Computed values

DFT (r2SCAN) run on LaAg₅Se₄ in C2/m, -0.8% biaxial strain in the (100) plane finished: energy relative to the unstrained cell = 0.585 meV/atom, mean in-plane stress, positive in tension = -0.436 GPa